crystal, system, theory, remark, result
rs-AlN with 25 cation% Yb, "fully relaxed, single Al₃₆Yb₁₂N₄₈ SQS", PBEsol, not checked against measurements, a-axis lattice constant 4.278 Å
anatase TiO2 with 1 C for Ti in 8 formula units, "stress-free, space group P1, the ideal anatase cell's axes a ≤ b", LDA, not checked against measurements, a-axis lattice constant 3.724 Å; b lattice parameter 3.781 Å; c 9.416 Å; formula-unit volume 33.13 Å³; max. cell-angle deviation from 90° 1.4 °